{"compound": "CH_ad → Cad + H_ad on the (321) surface of Mo", "method": "rev-vdW-DF2", "remark": "this method missed its lab check", "forward barrier Ea,fwd, referenced to the adsorbed reactant [eV]": 0.76}
{"compound": "dissociation of SiH2N(C(CH3)(NCH3))(CH3)* into Me-amd* and SiH2* on Ru(10-15)", "system": "Me-amd: N,N'-dimethylacetamidinate", "method": "RPBE//rev-vdW-DF2", "remark": "further bonds break past the saddle; the top lies below the separated reactants or products", "forward barrier Ea,fwd, referenced to the adsorbed reactant [eV]": -0.03}
{"compound": "H loss from Ta(NH2)Br3* to give Ta(NH)Br3* and H* on the N-terminated (10-11) facet of epsilon-TaN", "method": "RPBE//rev-vdW-DF2", "forward barrier Ea,fwd, referenced to the adsorbed reactant [eV]": 1.08}
{"compound": "CH2C(CH)N* dissociation to CH2CCH* and N* on NiSi(010) with mixed Ni/Si termination (indexed with b < a < c)", "method": "RPBE//rev-vdW-DF2", "forward barrier Ea,fwd, referenced to the adsorbed reactant [eV]": 1.33}